Calculated properties

At the r²SCAN level, weberite-type NbNd3O7 (Pnma) shows a C11 of 248 GPa, a C12 of 122 GPa, a C13 of 63.3 GPa, a C22 of 265 GPa, a C23 of 93.6 GPa and a C33 of 149 GPa.

At the r²SCAN level, Al2AuPt9 (P4/mmm) shows a computed electronic band gap Eg with SOC included of 0.00 eV.

At the r²SCAN level, NbTiInO6 (P-31c) shows an energy offset between the first and second valence bands of 0.00 eV.

At the r²SCAN+rVV10 level, Th6PSe3S2 (C2/m) shows a density of states at the Fermi level of 0.59 per eV per atom.